DFT results

Crystal, Symmetry, Theory, States at the Fermi level [per eV per atom]
Mg₂Ni₃In₃, "P6₃/mcm, No. 193", DFT (r2SCAN), 0.32
Ti₂F₁₃, "P-1, No. 2", r2SCAN+rVV10, 0.53
SiSe₂F₅, "C2/m, No. 12", r2SCAN+rVV10, 0.11
Sc₄Cr₂Ga₃C₃, "C2/c, No. 15", DFT (r2SCAN), 0.31